Simulation summary

With r2SCAN molecular dynamics, we obtain for the recoil ejection of W from the surface of initially bare W(110), then modified (added H: 3.5 per nm²) (kick along the outward normal to the W atom, which has 10 W-W and 1 W-H bonds to the surface and lies 1.06 Å below the highest atom, 0.85 nm² cell at 0 K, one trajectory after a recoil of 11.21 eV) a magnetic moment within the W's atomic spheres (at 16.19 fs) of 0.00 μB, a magnetic moment within the W's atomic spheres (at 31.59 fs) of 1.41 μB, a magnetic moment within the W's atomic spheres (at 49.19 fs) of 2.18 μB, a magnetic moment within the W's atomic spheres (at 68.99 fs) of 3.30 μB, a magnetic moment within the W's atomic spheres (at 94.83 fs) of 3.91 μB and a magnetic moment within the W's atomic spheres (at 124.83 fs) of 4.19 μB.